Calculated properties

With r2SCAN molecular dynamics, we obtain for one impact of a neutral 5 eV Cl atom on reconstructed amorphous SiO2 with F (perpendicular impact on a slab at 0 K, lateral offsets of 0.56 Å from F lying 1.4 Å below the uppermost host atom and 0.92 Å from Si lying 2.3 Å below it, depth negative above that atom) (remark: the total energy wasn't well conserved; one trajectory, not a mean; a learned potential made the glass) a kinetic energy of the slab (at 394.2 fs) of 1.33 eV.
With DFT-PBEsol, we obtain for GaN:Li,Si (2.08 and 4.17 cat%, respectively), layered hexagonal structure with the layers fixed flat (stress-free, Ga45Si2LiN48 SQS supercell, one configuration) (remark: not checked against measurements) a lattice constant a of 3.298 Å and a lattice constant c of 4.692 Å.
Calculations on O-doped 4H-SiC (P6₃mc, 1.3×10²¹ cm⁻³, 2.78% of Si sites substituted) (periodic dopant array (neutral), hexagonal site, first shell 4 C, lattice not relaxed for doping (undoped r2SCAN), Cs point group at the site, without SOC) with DFT-r2SCAN (remark: not checked against measurements; another form is close in energy, and other methods may prefer it) yield a shift on doping of the fourth-lowest level into which the valence band edge splits (minority spin) of 0.187 eV and a spectral weight of the fourth-lowest level into which the valence band edge splits (minority spin) of 35 %.
Calculations on a pair made of La at the Hf position and H in an interstitial position in zircon-type HfSiO4 (charge -1, spin 1/2, about C1 symmetry, nucleus: La with 8 O at 2.31 to 2.50 Å and 1 H at 2.62 Å, part of the defect, 2.62 Å from the atom with the most spin) with DD-PBE0 on HSE06 geometries (remark: this charge is never the stable one; the isotropic part lacks core polarization) yield an isotropic ¹³⁹La hyperfine coupling a of -19.6 MHz and an axial ¹³⁹La hyperfine coupling b (A∥ = a + 2b) of -0.46 MHz.
With HSE06 on r2SCAN geometries, we obtain for rhombohedral InGaZnO4 (R3m) with La substituting for 11.1% of the Zn (1.4×10²¹ dopants per cm³) (periodically doped crystal, Ga and Zn segregated by layer, neutral dopants, cell held at the pristine r2SCAN size and shape, no spin-orbit interaction) (remark: not checked against measurements) a band velocity relative to the undoped band's (corrected for the array's band folding, at the Fermi surface) of 1.02, a spectral weight kept by the unfolded band (at the Fermi surface) of 95 %, a share of the band on La (at the Fermi surface) of 0.9 % and a share of the band on the replaced atom before doping (at the Fermi surface) of 0.9 %.
Calculations on NaCl-type GaN with 6.25% Mg and 2.08% Mo substitution on the cation sublattice (stress-free, Ga44Mg3MoN48 SQS supercell, one configuration) with DFT-r2SCAN (remark: the same calculation in r2SCAN+rVV10 missed its lab check) yield an energy relative to the wurtzite phase of 815.0 meV per formula unit.
With optB88-vdW//rev-vdW-DF2, we obtain for the reaction Al(Me-amd)I* → Al(Me-amd)* + I* on Al/Cu-terminated η2-CuAl(001) (axes b < c < a) (Me-amd: N,N'-dimethylacetamidinate) (remark: this method puts whole depositions too far uphill) a reaction energy (each species adsorbed separately) of 0.59 eV.
With HSE06 (partly with r2SCAN force constants) + T-matrix, we obtain for Si at the Sn position in cassiterite (SnO2) (uncharged) (remark: not checked against measurements) a lowest resonant phonon-scattering frequency (sharp or broad, from the scattering phase shifts) of 4.5 THz.
Calculations on an O atom (bonded to 1 In at 2.02 Å and 2 Hf at 2.05 to 2.17 Å; 2.3 Å from the defect's centre; 0.3 Å into the amorphous In3GaZn2O8 from the interface) at an O vacancy (charge +2; 0.7 Å into the amorphous In3GaZn2O8 from the interface) in a stack of amorphous HfO2 on amorphous In3GaZn2O8 with PBEsol ΔSCF on HSE06 geometries (remark: atoms' shifts narrowly missed their lab check; one small model of the interface) yield a core-level O 1s binding-energy shift (relative to the same atom without the defect) of 0.66 eV, an initial-state part of the O 1s shift (relative to the same atom without the defect) of 0.66 eV and a final-state (screening) part of the O 1s shift (relative to the same atom without the defect) of 0.00 eV.
With r2SCAN+rVV10, we obtain for La-doped polar orthorhombic HfO2 (Pca2₁) with La on 6.25% of cation sites and charge-compensating vacancies on 1.56% of O sites ((001) film biaxially strained by -2%, one Hf30La2O63 SQS, P reversal in 32 f.u., lowest path found, path unconstrained) a volume per cation site (at the transition state) of 33.03 Å³ and a calculated band gap (at the transition state) of 4.1 eV.
Calculations on gaseous MoOBr4 (name: tetrabromooxomolybdenum) with G0W0@ωB97X-D3(BJ)//ωB97X-D3(BJ) (remark: not checked against measurements) yield a binding energy of occupied level 7 (counted from the highest, with levels of like energy grouped) of 13.6 eV, a binding energy of occupied level 8 (counted from the highest, with levels of like energy grouped) of 13.8 eV, a binding energy of occupied level 9 (counted from the highest, with levels of like energy grouped) of 15.4 eV, a binding energy of occupied level 10 (counted from the highest, with levels of like energy grouped) of 15.5 eV, a binding energy of occupied level 11 (counted from the highest, with levels of like energy grouped) of 24.1 eV and a binding energy of occupied level 12 (counted from the highest, with levels of like energy grouped) of 24.6 eV.
With transition-state theory with Eckart tunneling on PW6B95-D3(BJ)//ωB97X-D3(BJ), we obtain for Zn(C2H5)(NH2) + NH3 → Zn(NH2)2 + C2H6 (gas-phase protonolysis) (remark: the same calculation in ωB97M-V missed its lab check on rates) a log10 of the rate constant in cm³ molecule⁻¹ s⁻¹ (100 °C, high-pressure limit) of -28.1, a log10 of the rate constant in cm³ molecule⁻¹ s⁻¹ (200 °C, high-pressure limit) of -25.2, a log10 of the rate constant in cm³ molecule⁻¹ s⁻¹ (300 °C, high-pressure limit) of -23.2 and a log10 of the rate constant in cm³ molecule⁻¹ s⁻¹ (400 °C, high-pressure limit) of -21.7.
With r2SCAN on HSE06 geometries, we obtain for a pair made of Lu at the Hf position and W at the Hf position in m-HfO2 (charge 0, spin 1/2, about C1 symmetry, nucleus: O with 1 W at 2.12 Å and 3 Hf at 2.17 to 2.27 Å, 2.12 Å from the atom with the most spin) a quadrupole coupling eQVzz/h of ¹⁷O of -2.26 MHz and a net spin on the atom (in its Voronoi cell) of 0.039 electrons.
With r2SCAN+rVV10 + harmonic transition-state theory on rescaled rev-vdW-DF2 geometries and vibrations, we obtain for N out-diffusion at the Al/Rh-terminated RhAl(110) surface (N_sub → N_ads at 1.3 atoms nm⁻², minimum-energy sites, subsurface site taken within the first 2.15 Å) (remark: not checked against measurements) a log10 of the rate constant in s⁻¹ (200 °C) of 9.2, a log10 of the rate constant in s⁻¹ (300 °C) of 9.9 and a log10 of the rate constant in s⁻¹ (400 °C) of 10.3.
Calculations on the decomposition of W(CH3)6* to W(CH2)(CH3)5* + H* over silicon-terminated tetragonal WSi2(112) with preadsorbed iodine (4.8 atoms/nm²) (surface cell area 1.24 nm²) with r2SCAN+rVV10//rev-vdW-DF2 (remark: the same calculation in rev-vdW-DF2 missed its lab check on clean surfaces' barriers; the surface itself rearranges; the layer rearranges into a higher form than its reference, and a lower one may exist; a lower path, on which other bonds change too, may exist; only an estimate, as no saddle converged; the clean surface's value is doubtful) yield an energy of the transition state less that on the clean surface, both relative to the gas of 2.05 eV.
With DD-PBE0 on HSE06 geometries, we obtain for a pair made of Hf at the Al position and Hf at the Al position in wurtzite AlN (P63mc, #186) (charge -1, spin 1/2, about Cs symmetry, nucleus: Hf with 5 N at 2.04 to 2.93 Å, part of the defect and with the most spin, mean of 2 alike) (remark: hardly checked against measurements for such a metal; the orbital term is left out, and may be large; the isotropic part lacks core polarization) an isotropic ¹⁷⁷Hf hyperfine coupling a of 1.73 MHz and an axial ¹⁷⁷Hf hyperfine coupling b (A∥ = a + 2b) of -6.87 MHz.
With DFT-r2SCAN, we obtain for (111) cleavage through a layer of substitutional W on Rh sites in Rh (Fm-3m, #225) (W in the uncleaved crystal, W areal density 4.0 nm⁻², i.e. 1 per 4 primitive 2D cells, uncharged cell, interlayer spacing 2.19 Å at the cut) (remark: r2SCAN probably overstates the clean faces' magnetism) a Bader charge of W of 1.14 e, a shortest W-Rh distance of 2.671 Å and an expansion normal to the sheet of 0.06 Å.
With DD-r2SCAN, we obtain for Os at the Ga position in hexagonal GaN (lowest formation energy configuration for each q) (remark: not checked against measurements) a transition level above valence band (+1/0) of 3.07 eV, a pressure coefficient of the transition level's height above the valence band (+1/0) of 2 meV/GPa and a pressure coefficient of the transition level's depth below the conduction band (+1/0) of 36 meV/GPa.
Calculations on one W adatom on the Pt(111) surface biaxially compressed by 3% with r2SCAN+rVV10 (remark: the program warned about an electronic state) yield a distance to the nearest Pt atom (at the easiest hop's saddle) of 2.32 Å, a height above the clean surface's outermost atom (at the easiest hop's saddle) of 1.70 Å, a Bader charge (at the easiest hop's saddle) of 1.07 e and a magnitude of its Hirshfeld spin moment (at the easiest hop's saddle) of 0.52 μB.
Calculations on a bilayer of GaSe-type GaInS2 (S-In-Ga-S from the bottom) on GaSe-type GaInS2 (S-Ga-In-S from the bottom) in AbbA AccA stacking (anion positions in capital letters, lowest atomic plane first) with optB86b-vdW (remark: not checked against measurements) yield an energy relative to AbbA BaaB stacking of 70.83 meV per unit cell and an interlayer spacing between the facing atomic planes of 3.615 Å.
Calculations on a pair made of a substitutional Sb dopant and a substitutional Zn dopant in diamond cubic Si (net spin moment: 1 μB for charge 0, 0 μB for charge -1) with HISS (remark: this method missed its lab check) yield a transition level above valence band (0/-1) of 0.44 eV and a transition level below conduction band (0/-1) of 0.97 eV.
Calculations on cyclo[C(CH2CH3)(SiCl2)CHCHCHCH] adsorbed on Ni/Si-terminated NiSi(010) (axes b < a < c) with rev-vdW-DF2 (remark: this method missed its lab check) yield a formation energy (against CH4(g), SiH4(g), HCl(g) and H2(g)) of 2.61 eV.
With optB88-vdW//rev-vdW-DF2, we obtain for bond scission RhCl(CO)* → RhCl* + CO* on Si-terminated MnP-structure RhSi(011) (b < a < c) bearing 15.2 Si per nm² (surface cell area 1.58 nm²) (remark: the same calculation in rev-vdW-DF2 missed its lab check on clean surfaces' barriers; the surface itself rearranges; the barrier may be too high, as the path starts above the reactants' lowest state) a reverse activation barrier from the separately adsorbed products of 0.85 eV.
With B3LYP-D4/C-PCM, we obtain for the first intermediate in the aqueous cleavage of the Si-N bond of Si(OSi(OH)3)(OH)2-NHSiH3 (a cluster model of nitride with silica on it) by F⁻ with NH4⁺ (3 further explicit waters, etchant at 1 mol/L, its parts already together, associative path; at this point: adduct) a Si-N distance (bond to the leaving group) of 1.733 Å, a Si-F distance (new bond) of 1.752 Å and an angle between the new bond and the bond to the leaving group of 91 degrees.
Calculations on the reaction Al(C2H5)F2* → Al(C2H5)F* + F* on Al-terminated Ni2Al3(10-11) with harmonic transition-state theory on RPBE//rev-vdW-DF2 yield a log10 of the forward rate constant in s⁻¹ (200 °C) of 8.7, a log10 of the forward rate constant in s⁻¹ (300 °C) of 9.5, a log10 of the forward rate constant in s⁻¹ (400 °C) of 10.1, a log10 of the backward rate constant in s⁻¹ (300 °C, per site at unit coverages) of 12.0 and a log10 of the reaction probability per collision from the gas (300 °C) of 0.0.
With rev-vdW-DF2, we obtain for *Si3H8 decomposition to *SiH3SiH2 + *SiH3 over the Si-terminated (111) facet of NiSi2 already covered by 15.6 Ni adatoms per nm² (surface cell area 1.15 nm²) (remark: not checked against measurements; an adsorbate has partly split; it may split as it lands) a reaction energy (each species adsorbed separately) of -1.02 eV.
Calculations on O_i near the a-ZrO2/a-Al2O3 interface (2.7 Å into the amorphous Al2O3 from interface 1, bonded to 1 Al + 1 O at charge +2, bonded to 2 Al + 1 Zr at charge -2, Fermi level at the VBM of amorphous ZrO2, against O2 molecules) with DFT-r2SCAN (remark: one site in one model; its depth differs with its charge; not checked against measurements) yield a formation energy (charge -2) of 2.79 eV.
Calculations on an In atom (with a share of the trapped electrons; neighbours O at 2.09, 2.10, 2.10 and 2.32 Å; nearest metal In at 3.02 Å; 2.13 Å from the defect) at an O vacancy holding one H (charge -1; as H on metal; the missing O was bonded to 2 In and 1 Ga; nearest metals In at 1.6 Å, In at 2.1 Å, Ga at 2.4 Å, Zn at 3.6 Å and In at 3.9 Å) in amorphous In-Ga-Zn oxide (In:Ga:Zn = 10:1:1) with LAK on r2SCAN geometries (remark: such values missed their lab check, which had only other elements; a learned potential made the glass; it may ionize in a larger cell; metals trap two of the electrons, and in HSE06 such forms are almost never as stable as charge +1) yield a quadrupole coupling C_Q of ¹¹⁵In of 113 MHz and a field-gradient asymmetry η of 0.77.
With DFT-r2SCAN, we obtain for a Ga atom (bonded to 4 O; 3.19 Å from the defect) at an O vacancy holding one H (charge -1; as H on metal; the missing O was bonded to 2 In, 1 Ga and 1 Zn; nearest metals Ga at 1.9 Å, Zn at 2.1 Å, In at 2.2 Å, In at 2.4 Å and In at 3.6 Å) in amorphous In-Ga-Zn oxide (In:Ga:Zn = 3:2:1) (remark: such values missed their lab check; a learned potential made the glass; it may ionize in a larger cell; metals trap two of the electrons, and in HSE06 such forms are almost never as stable as charge +1; the sign means little, as η is near 1) a quadrupole coupling C_Q of ⁷¹Ga of 5.8 MHz and a field-gradient asymmetry η of 0.90.
Calculations on In at the Zr position in monoclinic ZrO2 (P21/c, #14) (charge +1, spin 1, about C1 symmetry, nucleus: O with 1 In at 2.08 Å and 2 Zr at 2.08 to 2.12 Å, 2.78 Å from the atom with the most spin) with DFT-HSE06 (remark: a lower, rearranged state exists) yield a principal ¹⁷O hyperfine value (smallest in size) of -0.12 MHz, a principal ¹⁷O hyperfine value (middle in size) of -6.17 MHz, a principal ¹⁷O hyperfine value (largest in size) of -11.7 MHz and a core-polarization part of the isotropic ¹⁷O hyperfine coupling of 4.74 MHz.
Calculations on a surface Ge atom (bonded to H and 2 Ge, and to Al of the adsorbate; 0.3 Å above the adsorbate-free surface's top heavy atom) beside reacted Al(NMe2)3 (inserted into a surface Ge-Si bond) on Si0.5Ge0.5(100)-(2×1) with the dangling bond of every dimer atom saturated by one H (surface coverage 0.82 nm⁻²) with r2SCAN+rVV10 (remark: one random arrangement of the alloy; other products may be lower) yield a bond length Ge-H of 1.55 Å, a bond length Ge-Ge of 2.45 Å and a bond length Ge-Al (to the adsorbate) of 2.54 Å.
With ωB97M-V//ωB97X-D3(BJ), we obtain for BBr2NH2 + NH3 → BBr(NH2)2 + HBr (gas-phase protonolysis) a Eckart tunneling factor at the highest transition state (100 °C) of 1, a Eckart tunneling factor at the highest transition state (200 °C) of 1, a Eckart tunneling factor at the highest transition state (300 °C) of 1 and a Eckart tunneling factor at the highest transition state (400 °C) of 1.